First-principles data

## O vacancy decorated with SH near the interface of amorphous SiO₂ on amorphous InGaZnO₄, 0.8 Å into the a-InGaZnO₄ from interface 1
HISS results
remark: one site in one model; shallow levels aren't counted; the passivant doesn't stay bonded at the defect; includes a wider rearrangement of the stack; a more oxidized form may be more stable
stable charge with the Fermi level at the VBM of amorphous InGaZnO4: 6 e
stable charge with the Fermi level at the CBM of amorphous InGaZnO4: 1 e